Computed values

With TASK, we obtain for SrCaSb [I4/mmm] a reciprocal of the direction-averaged inverse hole effective mass of 4.547 m₀.
Calculations on a Ga_{As} center in titanium arsenide (Ti2As) [Pnma] (site fraction 1/8) with r2SCAN-L yield an energy of substitution of 1.68 eV.
Experiment gives GeO2 (amorphous) an optical gap of 5.6 eV (absorption edge, fused glass). With sX-LDA, we obtain for α-cristobalite GeO2 [P41212] a computed E_gap of 5.33 eV.
With LDA, we obtain for KScSeTe [R3m] a computed min. direct gap of 1.324 eV.
With HSE06, we obtain for Pb substituting for Sn (site 1 of 2) in InSn3Te4 [P4/mmm] (1 in 12) an energy of substitution of -0.34 eV.
Calculations on Ti4Ni7AgAl4 intermetallic [P-43m] with r²SCAN (remark: doubtful) yield an energy of mixing ΔE_mix (reference states: TiAg2Al and TiNi2Al, both in space group Fm-3m) of 33.10 meV per atom.
With OFR2, we obtain for NiCuIn4 [P4/mmm] a computed E_gap of 0.00 eV.
Calculations on a 2D sheet of lithium palladium bromide (Li2PdBr6) [P-31m] (1L nanosheet) with HSE06+BSE yield a lowest direct exciton binding energy of 1.877 eV and a spectral position of the lowest-energy bright exciton of 1.299 eV.
Calculations on the (010) surface of PdNiGe2 [P21/m] (7.0 Å film) with LDA yield a mean density of states in a window of roughly ±0.2 eV centred on E_F of 0.444 states/eV per atom.
Calculations on a neutral Va_{Mn} center in a sheet of MnAsS4 (36-atom simulation cell, with respect to the elemental phases) with PBEsol yield an energy of formation of 4.72 eV.
With r2SCAN+D4, we obtain for a neutral As-on-In antisite (site 1 of 2) in InGa2N2As [P3m1] (48-atom cell) (remark: doubtful) a total spin magnetic moment of the cell of 0.000 μB.
Calculations on a (11-20) slab of SrAu2Cu intermetallic [R-3m] (11.1-Å-thick slab) with HISS yield a computed E_gap of 0.00 eV.
Calculations on a (110) slab of Mg2SeTe [P4/mmm] (8.6-Å-thick slab) with mBEEF yield an electron affinity (EA) of 3.95 eV.
With MACE-MPA-0 (machine-learned potential), we obtain for barium copper oxide (Ba3Cu2O5) [Immm] a G_VRH of 44.93 GPa, a Hill-averaged Young's modulus of 115.0 GPa, a Poisson's ratio from the Hill-averaged bulk and shear moduli of 0.280, a polycrystalline longitudinal elastic wave velocity v_l of 4.893 km s⁻¹, a shear sound speed (polycrystalline) of 2.706 km s⁻¹ and a Debye temperature Θ_D from the average sound velocity of 350.8 K.
Experimentally, Co (β (HCP), P63/mmc) has a mean surface energy of 2.1 J/m². Calculations on a (0001) slab of hcp Co [P63/mmc] (6.0-Å-thick slab) with LDA yield a γ_surf of 2.82 J m-2.
Calculations on a neutral H interstitial in Ag3PO4 [R3c] (32-atom cell) with HSE06 yield a computed largest energy gap near the Fermi level of 1.477 eV and a computed HOMO-LUMO energy gap ΔE_HL of 0.000 eV.